Calculated properties

Compound	Method	E − E_initial [eV]
Si: silicon with 1 B and 1 H added, and 3 Si removed, structure 3a16ed	PBEsol	-1.67